DFT results

K2Au3 (Immm), (100) surface, 7.3 Å film / PBEsol / density of states within about 0.2 eV of the Fermi level 0.352 states/eV per atom
trigonal Ga4Al3InSb8 (P3m1) / MACE-MPA-0 (machine-learned potential) / bulk modulus 49 GPa
orthorhombic ScTaGe4(110) slab (F222), 4.5 Å film / PBE / density of states within about 0.2 eV of the Fermi level 0.495 states/eV per atom
Sn3Ge5 (R3) / r²SCAN / density of states within about 0.4 eV of the Fermi level 0.297 states/eV per atom